Computed values

r2SCAN+rVV10 predicts that a S_O center (site 3 of 4) in h-yttrium indate (1 in 18) has a ΔE_sub of 3.70 eV.

r2SCAN predicts that Sb substituting for Te (next to 3 Ge and 2 La) in LaAgGeTe3 [P21/m] (1 in 12) has a net spin magnetic moment per cell of 0.991 Bohr magnetons and a maximum local spin moment of 0.227 Bohr magnetons.

PBEsol+D3(BJ) predicts that RbLiSnCl6 [P312] has a m_e* of 1.22 mₑ.

HSE06 gives ordered Mg0.4Hg0.2Zn0.4Se [I-4m2] a calculated band gap of 1.86 eV.

HSE06 predicts that Y2ScIn3Se6 [C2/m] has a min. internuclear distance of 2.742 angstrom.

HSE06 gives an O_i^0 center in ordered ScTe0.5S0.5 [P63/mmc] (32-atom cell, from the pure elements) (remark: doubtful: it includes the strain energy of another functional's geometry) a defect formation energy of -3.04 eV.

EV93 predicts that Mo2Se3Te [P2/m] (remark: doubtful) has a relative permittivity ε_r (electronic contribution, averaged over directions) of 13.67 and a long-wavelength refractive index n_∞ averaged over polarisation directions of 3.697.

r2SCAN predicts that the SrHOI(010) surface [Pnma] (4.2 Å film) has a surface energy per unit area of 0.31 J m-2.

SevenNet-l3i5 (machine-learned potential) predicts that a V_S^0 center (site 2 of 7) in Mo3ReS7Te [Pm] (24-atom cell, from the pure elements) (remark: doubtful: it includes the strain energy of another functional's geometry) has a defect formation energy of 2.88 eV.

SevenNet-l3i5 (machine-learned potential) predicts that the (110) surface of Fe4PdNi5 [Pmmm] (4.1 Å film) has a surface energy per unit area of 1.55 J m-2.

PBEsol predicts that a V_Se^0 center (next to 2 Cd and 4 Sn) in Cd3SnSe4 [P4/mmm] (32-atom cell) has an electronic density of states near the Fermi level (within about 0.4 eV) of 0.163 states/eV per atom.

r2SCAN+D3(BJ)-ATM+SOC gives the PdHg(001) surface [P213] (10.4 Å film) (remark: doubtful: it includes the strain energy of another functional's geometry) a surface energy per unit area of 1.01 J m-2.